DFT results

| Crystal | Space group | Method | Result |
|---|---|---|---|
| Mg2P2Se6 | R-3 | r2SCAN+rVV10 | crystallographic density Dx 4.06 g/cc; E_hull (compound itself excluded from the hull) -94 meV/atom; cohesive energy (E_coh) 3.42 eV/atom |
| tetragonal Hf₃Ni₆Si₈ | P4/mmm | DFT-r2SCAN | crystallographic density Dx 7.96 g/cc; E_hull (compound itself excluded from the hull) 4 meV/atom; cohesive energy (E_coh) 5.65 eV/atom; DOS at the Fermi level 0.43 per eV per atom |
| tetragonal Cu₃SiSe₄ | I4̄2m | r2SCAN+rVV10 | crystallographic density Dx 5.48 g/cc; E_hull (compound itself excluded from the hull) -15 meV/atom; cohesive energy (E_coh) 3.85 eV/atom; DOS at the Fermi level 0.66 per eV per atom |
| triclinic V₂Mo₂O₁₁ | P1 | r2SCAN+rVV10 | crystallographic density Dx 4.08 g/cc; cohesive energy (E_coh) 5.81 eV/atom |